Calculations on the gas-phase conversion of Ta(NH₂)₃I₂ to Ta(NH₂)₄I via protonolysis by NH₃ with release of HI with ωB97X-D3(BJ) yield a r(Ta–N) for the bond formed in the first product of 1.96 Å, a Ta–N Mayer bond order in the first product (new bond) of 1.31, a Hirshfeld atomic charge of tantalum in product 1 of 0.70 e, a d(H–I) of the new bond in the second product of 1.61 Å and a BO_Mayer(H–I) of the new bond in product 2 of 0.99.